Q: What does r2SCAN give for IrPdCaO6 (P-31c, trigonal) (at a temperature of 300 K)?
A: The median group velocity of heat-carrying phonons along the direction of lowest thermal conductivity is 1.5 km s⁻¹ and the median relaxation time of heat-carrying phonons along the lowest-κ direction is 16 ps.